Calculated properties

Ti<sub>2</sub>NbV<sub>2</sub>Fe (space group C2/m, #12) by r2SCAN+rVV10 (remark: doubtful: the average over energy may be far from the value at the Fermi level itself, and can even change the other way) => N(E) within ~0.2 eV of E<sub>F</sub> 0.778 states/eV per atom